Tl₂HSBr (P2₁/m) / N12 / mean electron mass: 0.33 electron masses